DFT results

| crystal | symmetry | theory | result |
|---|---|---|---|
| rhombohedral Pt15Sc16RuO56 | R-3m, #166 | DFT (r2SCAN) | ρ 8.04 g/cc; energy relative to competing phases 4 meV atom⁻¹; E_coh 5.74 eV/atom |
| Au2CdBi | P4/mmm | DFT (r2SCAN) | ρ 13.77 g/cc; energy relative to competing phases 118 meV atom⁻¹; E_coh 2.56 eV/atom; density of states at the Fermi level 0.36 per eV per atom |